Simulation summary

compound; system; functional; remark; result
CH2(ads) on Ni(111); -; rev-vdW-DF2; this method missed its lab check; formation energy w.r.t. CH4(g) + H2(g) 0.83 eV
F_i in a-Ga2O3; site occupied as fluoride at defect charge -1, F shared by two Ga cations 2.07 and 2.18 Å away, electron chemical potential at the CBM, ½F2 reference state; DD-PBE0; "a learned potential made the glass; not checked against measurements; one site in one model"; ΔEf (charge -1) -4.11 eV
substitutional fluorine impurity (F_O) in amorphous In-Ga-Zn-O of composition In:Ga:Zn = 2:2:1; Fermi level at the conduction band edge, reference states ½F2 and ½O2, oxygen site with original nearest neighbors Zn (1.91 Å) and In (2.14, 2.18, 2.25 Å); HSE06; "a learned potential made the glass; not checked against measurements; one site in one model"; ΔEf (charge +1) -1.29 eV
self-trapped-hole peroxide state (q = +2) in low-density amorphous InGaZnO4 (ρ = 5.24 g/cm³); on atoms within a few Å of an O site at the top of the valence band, originally bonded to Ga at 1.88 Å, Zn at 1.94 Å, In at 2.01 Å, Fermi level at the conduction band minimum, against the perfect film; HSE06; "a learned potential made the glass; not checked against measurements, and a related check on crystals missed; one site in one model"; ΔEf (charge +2) 3.66 eV
interstitial fluorine in amorphous indium gallium oxide (In:Ga = 1:5); site occupied as fluoride at defect charge -1, F shared by two Ga cations 1.93 and 1.99 Å away, electron chemical potential at the CBM, ½F2 reference state; HSE06; "a learned potential made the glass; not checked against measurements; one site in one model"; ΔEf (charge -1) -3.53 eV
CH2NH2(ads) on IrSi(011) (b < a < c setting) with outermost Si layer; -; optB88-vdW//rev-vdW-DF2; the same calculation in rev-vdW-DF2 missed its lab check; energy of formation from CH4(g), NH3(g) and H2(g) 0.30 eV
MoHCl4(ads) on Mo(110); -; rev-vdW-DF2; "this method missed its lab check; some starts fell apart, so it may be short-lived"; E_form (ref. Mo(s), HCl(g), H2(g)) -5.80 eV
CH2OH adsorbed on Ru(10-15); -; RPBE//rev-vdW-DF2; the same calculation in rev-vdW-DF2 missed its lab check; energy of formation from CH4(g), H2O(g) and H2(g) 1.15 eV